Simulation summary

We ran r2SCAN+rVV10 on the reaction La-O + H2 → La-H + H-O of one molecule with one La-O bond in amorphous-phase LaAlO3 (at one 2.64 Å bond picked as typical, with the attacked La bonded to 7 O, and the leaving O to 2 Al and 1 La at angles of 92° and 113° to the bond) (remark: a learned potential made the glass; other bonds change too; the attacked bond doesn't fully break) and found that its zero-point energy correction to the transition-state energy relative to the free gas and the empty glass is 0.14 eV and its ZPE(products) − ZPE(free reactant molecule) − ZPE(empty glass) is 0.24 eV.

We ran r2SCAN on an O atom (bonded to 2 In, 1 Ga and 1 Zn; 2.91 Å from the defect) at interstitial H (charge -1; as H on metal; nearest metals Ga at 1.9 Å, In at 1.9 Å, Ga at 3.0 Å, Ga at 3.2 Å and Ga at 3.3 Å) in amorphous In-Ga-Zn oxide (In:Ga:Zn = 2:3:1) (remark: such values missed their lab check; a learned potential made the glass; usually not the lowest form at this charge) and found that its ¹⁷O quadrupolar coupling constant C_Q is 5.90 MHz and its electric field gradient asymmetry parameter is 0.22.

When the 4H polytype of SiC (P6₃mc) in which vanadium occupies 1.56% of the silicon sites (7.6×10²⁰ dopants per cm³) (periodic array of neutral dopants, site beside 4 C (quasi-cubic), at the undoped r2SCAN lattice, site symmetry m, no spin-orbit coupling) is calculated with r2SCAN (remark: not checked against measurements; another form is close in energy, and other methods may prefer it; other states lie between the host-like edges), the computed ΔE_g on doping (host-like band edges) is 0.002 eV.

When rock salt GaN with Mg on 16.7% of the cation sites and Sn on 16.7% of the cation sites (stress-free, one quasi-random Ga32Mg8Sn8N48 cell) is calculated with HSE06 on r2SCAN+rVV10 geometries (remark: not checked against measurements), the VBO vs. wurtzite phase, anion-site alignment is -0.24 eV and the E_CBM − E_CBM(wurtzite), aligned at the anions is -0.05 eV.

When the etch step (*N)(*O)2Si(NH2) + HCl(g) → (*N)(*O)SiCl(NH2) + *OH (HCl breaking the Si-O back bond) on amorphous Si2N2O surface bearing 1.7 NH2 groups, 3.4 OH groups and 3.4 NH groups per square nanometer (at the Si that starts bonded to O at 1.63, O at 1.64, N at 1.71 and N at 1.72 Å, whose 1.63 Å bond breaks, 1.18 nm² cell) is calculated with RPBE//r2SCAN+rVV10 (remark: r2SCAN+rVV10 missed its lab check on barriers; a higher saddle may lie on the way; its edge-sharing tetrahedra may be unusually reactive; one patch of a glass that a learned potential made; one site of one small amorphous model; the saddle covers only a later part of the step; the surface is metastable, as it has a lower form), the energy of the transition state with respect to the infinitely separated reactants is 1.00 eV.

When Rh_Al in luzonite Ga0.75Al0.25As (an ordered alloy) is calculated with r2SCAN (remark: this charge state isn't settled), the Bader charge of the Rh atom in charge state 0 is -0.08 e and the Bader charge of the Rh atom in charge state -1 is -0.02 e.

We ran r2SCAN+rVV10 on a gain peak (mostly the antisymmetric deformation of CH3 bonded to N; the lower in wavenumber of 2 such) in the infrared difference spectrum (after less before, reacting groups only, field normal to the surface, 20 cm-1 line width) of the step Ti(NMe2)4 → Ti(NMe2)3* + NMe2* on Ru(0001), with a quarter layer of O in hcp hollows (2×2) (1.0 nm² cell) (remark: not checked against measurements; the product may have lower forms) and found that its gain in integrated IR intensity per cell, taken as that of one line of matching height is 12 km/mol.

When H loss from adsorbed Ni(CH2CHCH2)2 to give Ni(CH2CHCH2)(CH2CHCH)* and H* on the Ni/Si termination of NiSi(111) in the presence of preadsorbed Si (2.6 atoms nm⁻²) (1.16 nm² cell) is calculated with optB88-vdW//rev-vdW-DF2 (remark: the same calculation in rev-vdW-DF2 missed its lab check on clean surfaces' barriers; the barrier may be too low, as DFT didn't follow the whole path; it binds differently on the clean surface), the transition-state energy relative to that on the clean surface, both referenced to the gas phase is 1.58 eV.

We ran LAK on r2SCAN geometries on InGaZnO4 (R3m) containing 1.4×10²¹ cm⁻³ of P_In defects (11.1% of In sites) (crystal with Ga and Zn in separate layers, periodic array of neutral dopants, at the undoped r2SCAN lattice, site symmetry m, no spin-orbit coupling) (remark: not checked against measurements; another form is close in energy, and other methods may prefer it) and found that its computed mean height above the valence band edge of the impurity band in the forbidden gap is 1.11 eV, its computed bottom of the impurity band in the band gap, measured from the valence band maximum is 0.87 eV, its computed upper edge of the dopant-induced band in the gap with respect to the valence-band maximum is 1.17 eV, its in-gap impurity band filling is 100 %, its fraction of the in-gap impurity band localized on P is 32 % and its degree of localisation of the in-gap impurity band on the atoms neighbouring P is 52 %.

We ran ωB97X-D3(BJ) on the gas-phase ligand exchange Rh(CH2CHCH2)3 + TiCl4 → Rh(CH2CHCH2)2Cl + Ti(CH2CHCH2)Cl3 and found that its Rh-Cl bond length in the first product (bond formed by the reaction) is 2.34 Å, its MBO of the newly formed Rh–Cl bond in product 1 is 0.78, its Rh Hirshfeld charge (first product) is 0.38 e, its new Ti–C bond length in the second product is 2.15 Å, its MBO(Ti–C) for the new bond in the second product is 1.73 and its q_Hirshfeld(Ti) in product 2 is 0.38 e.

We ran binary-encounter-Bethe (BEB) theory on Hartree-Fock orbitals with an ωB97M-V threshold on gaseous AsH(NMe2) (name: (dimethylamido)hydridoarsenic) (remark: this method missed its lab check) and found that its peak electron-impact TICS is 12.1 Å².

We ran r2SCAN ΔSCF on r2SCAN+rVV10 geometries on a C atom (in C4F5; bonded to 2 F and C; C-F 1.31 Å, C-C 1.33 Å) of reacted hexafluorobutadiene (split into C4F5 (on Si) and F (on Si)) on Si(100)-(2×1):F with F–Si–Si–F dimers (coverage 0.85 per nm²) (remark: not checked against measurements; other products may be lower) and found that its ΔBE(C 1s) vs. C bonded to 2 F and C in C4F6(g) is -1.23 eV, its initial-state contribution to the C 1s core-level shift relative to C bonded to 2 F and C in gas-phase C4F6 is 0.31 eV and its ΔBE_final-state(C 1s) vs. C bonded to 2 F and C in C4F6(g) is -1.54 eV.

We ran RPBE ΔSCF on r2SCAN+rVV10 geometries on a C atom (in C11H10Co2O5; bonded to 3 H and C; one of 3 alike) of the adsorbed product of the step CCTBA → CO* + C11H10Co2O5* (CCTBA dissociates at its Co-C bond) on adsorbate-free Al(111) (coverage 0.91 per nm²) (remark: not checked against measurements; the product may have lower forms) and found that its core-level C 1s binding-energy shift (relative to C bonded to 3 H and C in gaseous CCTBA, after adding the adsorbate-free surface's work function) is -1.77 eV.

We ran rev-vdW-DF2//r2SCAN+rVV10 on the reaction Mg* + PF3(g) → Mg(PF3)* at a top Mg atom (originally bonded to 5 Cl) on MgCl2(10-14) surface (1.56 nm² cell) (remark: not checked against measurements) and found that its reaction energy of ligand uptake is -0.29 eV.

We ran HSE06 ΔSCF on r2SCAN+rVV10 geometries on an N atom (in H8NSi3; bonded to 3 Si) of reacted trisilylamine (split into ClH8NSi3 (with Cl from the slab, with no bond to the surface) and H (on Ge)) on Si0.5Ge0.5(100)-(2×1), with one Cl on each dimer atom (coverage 0.82 per nm²) (remark: its lab check passed, but had no case like this; one random arrangement of the alloy; other products may be lower) and found that its E_B(N 1s) (adsorbate-free surface E_vac = 0, calibrated to one experimental line) is 403.26 eV.

We ran RPBE//rev-vdW-DF2 on the Langmuir–Hinshelwood step MoF5* + H* → MoF4* + HF* on the (110) surface of Mo precovered with 10.7 H per nm² (1.12 nm² cell) (remark: an adsorbed state may be short-lived; only an estimate, as no saddle converged) and found that its E_a relative to separately adsorbed reactants is 1.67 eV.

We ran PBE0-D3(BJ)//ωB97X-D3(BJ) on AlH(CH3)2 + CH3CH2OH → Al(CH3CH2O)(CH3)2 + H2 (gas-phase protonolysis) and found that its Δ_rH(298 K) is -126.3 kJ/mol.

When a C atom (bonded to H and 2 C, and to 3 W of the surface) of intact adsorbed Mo(C6H6)2 on adsorbate-free W(110) (coverage 0.88 per nm²) is calculated with PBEsol ΔSCF on r2SCAN+rVV10 geometries (remark: its lab check passed, but had no case like this; partly dissociated, with a bond stretched by over 18%), the C 1s binding energy (referenced to the Fermi level, calibrated to one measured line) is 285.04 eV.

We ran r2SCAN on w-ZnS:Mg with Mg at 25% of cation sites (stress-free, one quasi-random Zn36Mg12S48 cell, uniform polarization reversal through the layered hexagonal structure) (remark: the same calculation in r2SCAN+rVV10 missed its lab check; real films switch at far lower fields) and found that its theoretical intrinsic coercivity from the steepest slope of the polarization-reversal path, forward is 31.0 MV/cm and its homogeneous-switching coercive field from the path's steepest slope, backward is 30.8 MV/cm.

We ran r2SCAN on the recoil ejection of GaF2 from the surface of OH-bearing amorphous InGaZnO4 in reconstructed form, with HF added at 6.9 per nm² (kick along the outward normal to the group GaF2 as a whole, which has 2 Ga-O bonds to the surface and whose Ga lies 1.08 Å below the highest atom, 1.16 nm² cell at 0 K) (remark: a learned potential made the glass) and found that its mean d_Ga-O to the surface prior to the kick is 1.84 Å, its mean Ga–F bond distance within the group prior to the kick is 1.79 Å, its total QTAIM charge of the group prior to recoil is 0.51 e, its Bader charge on the kicked Ga atom before the kick is 1.99 e and its mean Bader charge ⟨q_O⟩ of its bonding partners before the recoil is -1.31 e.

When the band of the Si-N stretch of NH2 bonded to Si (mixed with the motion of the slab's own bonds; the higher in wavenumber of 2 such; 2 modes per cell) at the reacting site after the step Ru(chd)(CO)3 → Ru(chd)(CO)2* + CO (chd = 1,3-cyclohexadiene) on β-Si3N4(0001) with 6.0 NH2/nm² and 6.0 NH/nm² (1.5 nm² cell) is calculated with r2SCAN+rVV10 (remark: not checked against measurements; the product may have lower forms), the integrated IR absorption intensity per cell, polarised along the surface normal is 53 km/mol.

When an In atom (with a share of the trapped electrons; neighbours O at 2.07, 2.15, 2.23 and 2.62 Å; H at 2.18 Å; nearest metal In at 2.97 Å; 1.72 Å from the defect) at an O vacancy holding one H (charge -1; as H on metal; the missing O was bonded to 4 In; nearest metals In at 1.7 Å, In at 2.4 Å, In at 2.4 Å, In at 2.8 Å and Zn at 3.4 Å) in amorphous In-Zn oxide (In:Zn = 5:1) is calculated with LAK on r2SCAN geometries (remark: such values missed their lab check, which had only other elements; a learned potential made the glass; metals trap two of the electrons, and in HSE06 such forms are almost never as stable as charge +1), the C_Q(¹¹⁵In) is -298 MHz and the electric field gradient asymmetry parameter is 0.37.

We ran DD-r2SCAN on Mg_Si-V_O in alpha-quartz SiO2 in P3221 (net spin 1 μB at charge -1 and 0 μB at charge -2, in a metastable form at charge -2) (remark: such values missed their lab check) and found that its luminescence band width at 0 K for capture of an electron by the defect with charge -1 is 0.74 eV and its 0 K emission peak width (FWHM) for capture of a VBM hole by the -2 charge state is 0.72 eV.

We ran r2SCAN on F diffusing interstitially in MoP in P-6m2 (remark: not checked against measurements) and found that its migration energy for three-dimensional diffusion excluding zero-point energy is 2.64 eV and its activation barrier for 3D migration including zero-point vibrational energy is 2.61 eV.